First-principles data

| Compound | Case | Functional | Remark | Al 2p3/2 CLS relative to the substrate component [eV] | Initial-state part of BE(Al 2p3/2) − BE(substrate Al 2p3/2) [eV] |
|---|---|---|---|---|---|
| AlN(0001) with 0.75 F per top-layer Al atom | surface Al atom (bonded to F and 3 N; 1.7 Å below the adsorbate-free surface's top heavy atom) beside intact adsorbed EtSH, coverage 1.00 per nm² | r²SCAN ΔSCF on r²SCAN+rVV10 geometries | its lab check passed, but had no case like this; the slab has an unscreened polarization field; the slab's own field lowers the top's lines by roughly 0.55 eV against the substrate's; a bond of the surface opens | -0.41 | -0.81 |